| crystal | space group | system | theory | remark | result |
|---|---|---|---|---|---|
| zinc-blende Si$_{0.5}$Ge$_{0.5}$ | F$\bar{4}$3m | boron–vacancy complex (B$_{Ge}$–V$_{Si}$), an ordered alloy, net spin 1 μB at charge 0 and 2 μB at charge -1 | HISS | the spin is unsure; such values missed their lab check | 0 K emission peak width (FWHM) for capture of a CBM electron by the 0 charge state 0.10 eV |
| BaGe$_2$Ni$_2$ | I4/mmm | r2SCAN structure | r2SCAN + Boltzmann transport with a constant mean free path | this method missed its lab check; so anisotropic that a polycrystal's value can lie far from the mean | initial slope dρ_H/dB of the ordinary Hall resistivity for B ∥ a at 295 K (negative if electron-like) 2.03 ×10⁻¹⁰ m³/C; ordinary weak-field Hall coefficient at 295 K with the field along the c axis (negative for electron-like carriers) 0.030 ×10⁻¹⁰ m³/C; direction-averaged initial slope dρ_H/dB of the ordinary Hall resistivity at 295 K (negative if electron-like) 1.36 ×10⁻¹⁰ m³/C |